Calculated properties

Ba2SnTiO6 [Fm-3m] was studied in DFT-LDA, where its calculated smallest direct gap equals 2.689 eV. Within DFT-LDA, wurtzite AlN [P63mc] is found to have a calculated smallest direct gap of 4.189 eV. In the lab, it shows a band gap of 6.2 eV (2H, 300 K). RbLaTiO₄ [I4mm, no. 107] was studied in GGA-PBEsol, where its calculated smallest direct gap equals 2.497 eV. Within PBE0@PBE, SnSi₂O₆ [C222, no. 21] is found to have a calculated smallest direct gap of 5.919 eV. Within PBEsol+D3(BJ), AlB₃N₄ [Imm2, no. 44] is found to have a calculated smallest direct gap of 2.820 eV. PbCl2-type ThS2 [Pnma] was studied in GGA-PBEsol, where its calculated smallest direct gap equals 0.737 eV. Al₃P₂As [P3m1, no. 156] (+3.38% [112̄0]/[11̄00] shear strain) was studied in GGA-PBEsol, where its calculated smallest direct gap equals 2.189 eV. YInN2 [P-3m1] (at 4 GPa) was studied in HSE06@PBE, where its calculated smallest direct gap equals 2.111 eV.